First-principles data

Task: estimate the optB88-vdW//r2SCAN+rVV10 result for tricarbonyl(cycloheptatriene)molybdenum adsorbed on a full inhibitor layer of aniline (bound by aniline → C6H6N* + ½ H2; 4.5 per nm²) on clean (100)-oriented TiN surface (supercell area of 1.78 nm²) (remark: not checked against measurements).
Answer: non-dissociative adsorption energy (negative if bound) -0.64 eV

Task: estimate the rev-vdW-DF2//r2SCAN+rVV10 result for tetrakis(dimethylamido)hafnium adsorbed on a full inhibitor layer of (dimethylamino)dimethyl(3,3,3-trifluoropropyl)silane (bound by SiMe2(C2H4CF3)(NMe2) → SiC6H13NF3* + CH3*; 1.3 per nm²), less one molecule per cell, on bare W(110) slab (supercell area of 1.48 nm²) (remark: not checked against measurements).
Answer: non-dissociative adsorption energy (negative if bound) -2.42 eV

Q: What does r2SCAN+rVV10 give for MoO2Cl2 adsorbed on a full inhibitor layer of (dimethylamino)trimethylsilane (bound by SiMe3(NMe2) + H* → SiC3H9* + C2H7N; 3.1 per nm²) on HfO2(-111) (monoclinic, hydroxylated, terminal OH 2.3/nm², bridging OH 2.3/nm²) (supercell area of 1.31 nm²) (remark: not checked against measurements)?
A: The non-dissociative adsorption energy (negative if bound) is -0.39 eV.

Task: estimate the optB88-vdW//r2SCAN+rVV10 result for bis(ethylcyclopentadienyl)ruthenium adsorbed on a full inhibitor layer of benzoic acid (bound by PhCOOH → C7H5O2* + ½ H2; 1.9 per nm²) on bare Ru(0001) slab (supercell area of 1.57 nm²) (remark: not checked against measurements).
Answer: non-dissociative adsorption energy (negative if bound) -1.12 eV